Compound; Symmetry; Case; Functional; Result
Sc₂Zn; Cmcm; -; r2SCAN; formation energy per atom -0.27 eV atom⁻¹
Sn3Se2; I4/mmm; -; rVV10; lowest optical phonon frequency at Γ (imaginary shown as negative) 14.91 cm^-1
eta-AuSn₄; Ccce; -; LDA (VWN); N(E) within ~0.2 eV of EF 0.452 states/eV per atom
Ca₂CdIBr₅; Cm; +2.4% [010] uniaxial strain; vdW-DF-C09; "strain energy 1.882 meV per atom; uniaxial stress σ (positive in tension) 0.801 GPa"
BeCdO₂; I-42d; 6 GPa; N12-SX; calculated direct gap Eg,dir 3.229 eV
InAl₂PAs₂; Cm; -; PBEsol; "lowest optical phonon frequency at Γ (imaginary shown as negative) 68.37 cm^-1; κl,avg (300 K) 18.89 W/(m K); Tr(κL)/3 at room temperature with zero isotopic mass variance 18.91 W/(m K)"
antiperovskite Rb₃OBr; -; -; r2SCAN; mh* (harmonic average over directions) 1.103 mₑ
Ba2PdCu; Amm2; -; AM05; formation energy per atom -0.22 eV atom⁻¹